r2SCAN gives an O atom (bonded to 3 In and 1 Zn; 3.21 Å from the defect) at an O vacancy (charge 0; the missing O was bonded to 2 In, 1 Ga and 1 Zn; nearest metals In at 2.0 Å, In at 2.1 Å, Ga at 2.4 Å, Zn at 2.4 Å and In at 3.2 Å) in amorphous InGaZnO₄ (remark: not checked against measurements; a learned potential made the glass; with the core hole its sign may differ) an initial-state O 1s binding-energy shift (relative to its element's mean in the defect-free film) of -0.34 eV and an initial-state O 1s binding-energy shift (relative to the same atom without the defect) of -0.29 eV.